| compound | space group | case | method | result | experimental value |
|---|---|---|---|---|---|
| CdZnSeTe | R3m | - | MACE-MPA-0 (machine-learned potential) | frequency of the lowest Γ-point optical mode (negative values denote imaginary frequencies) 35.28 1/cm | - |
| hafnium titanium niobium nitride HfTiNbN₃ | P3m1 | - | PET-MAD-S 1.6 (machine-learned potential) | frequency of the lowest Γ-point optical mode (negative values denote imaginary frequencies) 110.6 1/cm | - |
| Sc4InN5 | C2/m | - | DFT-PBE | frequency of the lowest Γ-point optical mode (negative values denote imaginary frequencies) 123.2 1/cm; mean clamped-ion dielectric constant 9.875; polarization-averaged long-wavelength refractive index 3.143 | - |
| TiWAl₆ intermetallic | P4/mmm | - | DFT-PBEsol | frequency of the lowest Γ-point optical mode (negative values denote imaginary frequencies) 132.4 1/cm | - |
| 2H-SnS₂ | P-3m1 | - | PBEsol+D3 | frequency of the lowest Γ-point optical mode (negative values denote imaginary frequencies) 207.8 1/cm | - |
| lithium strontium scandium telluride Li₃SrScTe₄ | P-43m | - | DFT-PBE | frequency of the lowest Γ-point optical mode (negative values denote imaginary frequencies) 43.11 1/cm; mean clamped-ion dielectric constant 5.415; polarization-averaged long-wavelength refractive index 2.327; optical anisotropy Δn (n_e − n_o) 0.000 | - |
| Ti2CN | P4/mmm | -1.6% uniaxial strain along [100] | DFT-PBEsol | frequency of the lowest Γ-point optical mode (negative values denote imaginary frequencies) 297.9 1/cm | - |
| Pt₂Pd₂GeSn | Pmmm | - | SevenNet-l3i5 (machine-learned potential) | frequency of the lowest Γ-point optical mode (negative values denote imaginary frequencies) 63.71 1/cm | - |
| Li₂PbSbBi | P4mm | - | PET-OMAD-S (machine-learned potential) | frequency of the lowest Γ-point optical mode (negative values denote imaginary frequencies) 28.34 1/cm | - |
| scandium indium telluride ScInTe₃ | P3m1 | - | PET-OMAD-S+D3(BJ) (machine-learned potential) | frequency of the lowest Γ-point optical mode (negative values denote imaginary frequencies) 15.16 1/cm | - |
| MoSSe | - | two-dimensional (2D) nanosheet | DFT-r2SCAN | frequency of the lowest Γ-point optical mode (negative values denote imaginary frequencies) 206.8 1/cm | - |
| ScPO₄ | I-4 | - | MACE-MPA-0 (machine-learned potential) | frequency of the lowest Γ-point optical mode (negative values denote imaginary frequencies) 46.65 1/cm | - |
| Au2PdSn | Fm-3m | - | MACE-MPA-0 (machine-learned potential) | frequency of the lowest Γ-point optical mode (negative values denote imaginary frequencies) 81.29 1/cm | - |
| InY₆Li intermetallic | P-6m2 | - | vdW-DF2 | frequency of the lowest Γ-point optical mode (negative values denote imaginary frequencies) -47.66 1/cm | - |
| cubic BaZrO3 | Pm-3m | -3% biaxial strain in the (001) plane | DFT-PBE | frequency of the lowest Γ-point optical mode (negative values denote imaginary frequencies) -54.11 1/cm; mean clamped-ion dielectric constant 4.870 | unstrained BaZrO3 (Pm-3m): electronic permittivity 4 |
| MnAu₂ intermetallic | I4/mmm | at 15 GPa | DFT-PBE | frequency of the lowest Γ-point optical mode (negative values denote imaginary frequencies) 129.8 1/cm | - |